Simulation summary

We ran transition-state theory on r2SCAN+rVV10 on the reaction O-ZnCl* + H2O → O-Zn(OH)* + HCl (co-reactant's ligand exchange; following O-H* + ZnCl2 → O-ZnCl* + HCl; the grafted Zn is bonded to one O and one OH of the surface) on (101) surface of α-cristobalite SiO2 with 4.9 Q³ silanols per nm² (simulation cell of area 1.63 nm²) (remark: this method missed its lab check on barriers; the products lie above the transition state) and found that its log10 reaction rate (s⁻¹ per free site, from the gas, 1 Torr, 300 °C) is -0.6, its log10 reaction rate (s⁻¹ per free site, from the gas, 1 Torr, 400 °C) is -0.3, its log10 surface reaction rate constant (s⁻¹, from the adsorbed state, 100 °C) is -4.7, its log10 surface reaction rate constant (s⁻¹, from the adsorbed state, 200 °C) is -1.2, its log10 surface reaction rate constant (s⁻¹, from the adsorbed state, 300 °C) is 1.1 and its log10 surface reaction rate constant (s⁻¹, from the adsorbed state, 400 °C) is 2.7.